DFT results

PET-OMat-S (machine-learned potential) predicts that tetragonal Y₂ScMg [P4mm] has a shear modulus (VRH average) of 19.35 GPa, an isotropic Young's modulus in the Voigt–Reuss–Hill (VRH) scheme of 49.86 GPa, an elastic modulus C11 of 60.23 GPa, an elastic modulus C12 of 24.38 GPa, an elastic modulus C13 of 34.98 GPa and an elastic modulus C33 of 44.34 GPa. optPBE-vdW predicts that Ag2SnSTeSe [Cc] has a shear modulus (VRH average) of 10.22 GPa, an isotropic Young's modulus in the Voigt–Reuss–Hill (VRH) scheme of 28.18 GPa, a maximum phonon frequency at Γ (simulation cell) of 260.9 cm^-1, an energy of mixing ΔE_mix (reference states: Ag₂SnSSe₂ and Ag₂SnSTe₂, both in space group Cmc21) of 1.230 meV atom⁻¹, a νH of 0.379 and an isotropic aggregate VP of 3.127 km s⁻¹. PET-OMat-S (machine-learned potential) predicts that monoclinic InSbS [P2₁/m] has a shear modulus (VRH average) of 11.45 GPa, an isotropic Young's modulus in the Voigt–Reuss–Hill (VRH) scheme of 27.78 GPa, a νH of 0.213, an isotropic aggregate VP of 2.496 km s⁻¹, an isotropic aggregate VS of 1.507 km s⁻¹ and a Debye characteristic temperature from elastic data of 160.6 K. SevenNet-0+D3(BJ) (machine-learned potential) predicts that trigonal TeP₂O₆F₂ [P-3] has a shear modulus (VRH average) of 7.96 GPa, an isotropic Young's modulus in the Voigt–Reuss–Hill (VRH) scheme of 19.71 GPa, an elastic modulus C11 of 32.96 GPa, an elastic modulus C12 of 4.56 GPa, an elastic modulus C13 of 8.42 GPa and an elastic modulus C33 of 12.89 GPa. DFT (PBEsol) gives OsRu3Se8 [R-3] a shear modulus (VRH average) of 105.5 GPa, an isotropic Young's modulus in the Voigt–Reuss–Hill (VRH) scheme of 261.0 GPa, a maximum phonon frequency at Γ (simulation cell) of 280.1 cm^-1, an energy of mixing ΔE_mix (reference states: RuSe₂ and OsSe₂, both in space group Pa-3) of -0.855 meV atom⁻¹, a νH of 0.237 and an isotropic aggregate VP of 5.839 km s⁻¹. DFT (PBEsol) predicts that YScAlN3 [P3m1] has a shear modulus (VRH average) of 122.5 GPa, an isotropic Young's modulus in the Voigt–Reuss–Hill (VRH) scheme of 306.0 GPa, an elastic modulus C11 of 372.2 GPa, an elastic modulus C12 of 131.4 GPa and an elastic modulus C13 of 97.74 GPa. PET-OMAD-S (machine-learned potential) predicts that orthorhombic YRhPtAu [Pmmm] has a shear modulus (VRH average) of 68.19 GPa, an isotropic Young's modulus in the Voigt–Reuss–Hill (VRH) scheme of 179.4 GPa, a νH of 0.315, an isotropic aggregate VP of 4.200 km s⁻¹, an isotropic aggregate VS of 2.181 km s⁻¹ and a Debye characteristic temperature from elastic data of 283.2 K. PET-OMat-S (machine-learned potential) gives Nb8Au [I4/mmm] a shear modulus (VRH average) of 43.23 GPa, an isotropic Young's modulus in the Voigt–Reuss–Hill (VRH) scheme of 119.8 GPa, an elastic modulus C11 of 252.5 GPa, an elastic modulus C12 of 131.3 GPa, an elastic modulus C13 of 141.4 GPa and an elastic modulus C33 of 243.5 GPa.